Calculated properties

Within r2SCAN+U, Cs2TiVF6 in C2/m is found to have a theoretical least direct gap of 2.33 eV.
UCoNi in Cmcm was studied in r²SCAN, where its volume equals 14.2 Å³ per atom.